The S_N-S_N associate in w-aluminum nitride (charge -1, spin 1/2, about Cs symmetry, nucleus: N with 4 Al at 1.85 to 1.91 Å, 3.25 Å from the atom with the most spin) was studied in hybrid DFT (HSE06), where its isotropic part of the nitrogen-14 hyperfine tensor equals 32.0 MHz, its axial part b of the ¹⁴N hyperfine interaction (A∥ = a_iso + 2b) equals 2.21 MHz, its ¹⁴N NQCC equals -0.25 MHz, its asymmetry parameter of the electric-field-gradient (EFG) tensor equals 0.24, its spin density integrated over the atom's Voronoi cell equals 0.062 electrons and its l = 0 projected spin population in the atom's PAW sphere equals 0.010 electrons.